DFT results

N6NbY5 (C2/m) by r²SCAN => interband imaginary permittivity ε″ at 3 eV 4.3, interband imaginary permittivity ε″ at 5 eV 4.2
CGe3Nb5 (P6_3/mcm) by r²SCAN => interband imaginary permittivity ε″ at 3 eV 16, interband imaginary permittivity ε″ at 5 eV 13
Pb2AsAt (R-3m) by r²SCAN+rVV10 => interband imaginary permittivity ε″ at 3 eV 26, interband imaginary permittivity ε″ at 5 eV 4.0
Ca4Tl3Sn (P4/mmm) by r²SCAN => interband imaginary permittivity ε″ at 0.5 eV 59, interband imaginary permittivity ε″ at 0.75 eV 25, interband imaginary permittivity ε″ at 1 eV 22, interband imaginary permittivity ε″ at 1.25 eV 17, interband imaginary permittivity ε″ at 1.5 eV 11, interband imaginary permittivity ε″ at 2 eV 5.6
LaMg4Ni2 (Cmmm) by r²SCAN => interband imaginary permittivity ε″ at 3 eV 8.6, interband imaginary permittivity ε″ at 5 eV 3.3
BiGaSbSr2 (Pmmn) by r²SCAN+rVV10 => interband imaginary permittivity ε″ at 3 eV 11, interband imaginary permittivity ε″ at 5 eV 6.8
BaC8 (Fddd) by r²SCAN => interband imaginary permittivity ε″ at 0.5 eV 36, interband imaginary permittivity ε″ at 0.75 eV 17, interband imaginary permittivity ε″ at 1 eV 9.7, interband imaginary permittivity ε″ at 1.25 eV 7.3, interband imaginary permittivity ε″ at 1.5 eV 5.2, interband imaginary permittivity ε″ at 2 eV 2.5
AlNi6Zr2 (P-3m1) by r²SCAN => interband imaginary permittivity ε″ at 3 eV 16, interband imaginary permittivity ε″ at 5 eV 7.6
AuCuPdTi (I-4m2) by r²SCAN => interband imaginary permittivity ε″ at 0.5 eV 33, interband imaginary permittivity ε″ at 0.75 eV 25, interband imaginary permittivity ε″ at 1 eV 29, interband imaginary permittivity ε″ at 1.25 eV 22, interband imaginary permittivity ε″ at 1.5 eV 20, interband imaginary permittivity ε″ at 2 eV 23
Au2MgSr (R-3m) by r²SCAN => interband imaginary permittivity ε″ at 0.5 eV 48, interband imaginary permittivity ε″ at 0.75 eV 32, interband imaginary permittivity ε″ at 1 eV 17, interband imaginary permittivity ε″ at 1.25 eV 15, interband imaginary permittivity ε″ at 1.5 eV 12, interband imaginary permittivity ε″ at 2 eV 8.3
Al3MnRu4 (Pmmm) by r²SCAN => interband imaginary permittivity ε″ at 3 eV 15, interband imaginary permittivity ε″ at 5 eV 7.3
AlInMg4Pt2 (P-6m2) by r²SCAN => interband imaginary permittivity ε″ at 3 eV 8.7, interband imaginary permittivity ε″ at 5 eV 6.0
Ga4Mg2Sc3 (C2/m) by r²SCAN => interband imaginary permittivity ε″ at 0.5 eV 65, interband imaginary permittivity ε″ at 0.75 eV 50, interband imaginary permittivity ε″ at 1 eV 28, interband imaginary permittivity ε″ at 1.25 eV 24, interband imaginary permittivity ε″ at 1.5 eV 22, interband imaginary permittivity ε″ at 2 eV 19
AlNi2Y (Pmmn) by r²SCAN => interband imaginary permittivity ε″ at 3 eV 9.6, interband imaginary permittivity ε″ at 5 eV 5.5
Pb6S5 (C2/m) by r²SCAN+rVV10 => interband imaginary permittivity ε″ at 3 eV 20, interband imaginary permittivity ε″ at 5 eV 6.9
Au2Nb5 (I4/mmm) by r²SCAN => interband imaginary permittivity ε″ at 3 eV 20, interband imaginary permittivity ε″ at 5 eV 13
LaMgRu (P-62m) by r²SCAN => interband imaginary permittivity ε″ at 0.5 eV 67, interband imaginary permittivity ε″ at 0.75 eV 57, interband imaginary permittivity ε″ at 1 eV 52, interband imaginary permittivity ε″ at 1.25 eV 43, interband imaginary permittivity ε″ at 1.5 eV 37, interband imaginary permittivity ε″ at 2 eV 28
FeSiZr (P4/nmm) by r²SCAN => interband imaginary permittivity ε″ at 3 eV 12, interband imaginary permittivity ε″ at 5 eV 9.1
B5Na3Pt9 (Cmcm) by r²SCAN => interband imaginary permittivity ε″ at 0.5 eV 33, interband imaginary permittivity ε″ at 0.75 eV 47, interband imaginary permittivity ε″ at 1 eV 39, interband imaginary permittivity ε″ at 1.25 eV 31, interband imaginary permittivity ε″ at 1.5 eV 27, interband imaginary permittivity ε″ at 2 eV 18
AgLaRhSn2 (P4/nmm) by r²SCAN => interband imaginary permittivity ε″ at 3 eV 8.9, interband imaginary permittivity ε″ at 5 eV 7.5
Ge4Ni15Zr (P4/mmm) by r²SCAN => interband imaginary permittivity ε″ at 0.5 eV 39, interband imaginary permittivity ε″ at 0.75 eV 60, interband imaginary permittivity ε″ at 1 eV 53, interband imaginary permittivity ε″ at 1.25 eV 64, interband imaginary permittivity ε″ at 1.5 eV 53, interband imaginary permittivity ε″ at 2 eV 26
BiC2GaZr4 (P-6m2) by r²SCAN => interband imaginary permittivity ε″ at 3 eV 12, interband imaginary permittivity ε″ at 5 eV 10
Ti5Ir4In (P4/mmm) by r²SCAN => interband imaginary permittivity ε″ at 3 eV 22, interband imaginary permittivity ε″ at 5 eV 15
La6S8Y (Fm-3m) by r²SCAN+rVV10 => interband imaginary permittivity ε″ at 0.5 eV 8.6, interband imaginary permittivity ε″ at 0.75 eV 5.7, interband imaginary permittivity ε″ at 1 eV 6.9, interband imaginary permittivity ε″ at 1.25 eV 2.7, interband imaginary permittivity ε″ at 1.5 eV 1.4, interband imaginary permittivity ε″ at 2 eV 1.5